Calculated properties

Calculations on Ca3Pd in Pnma with r2SCAN meta-GGA yield a L* of 86, a b* color value (+ yellow, − blue) of 14, a ratio of the second-largest to the largest principal plasma energy of 0.96, a flat-surface solar absorptance of 32 %, a localised surface plasmon Q factor (−ε_1/ε_2) for 633 nm light of 1.34 and a power reflection coefficient at 633 nm of 71 %.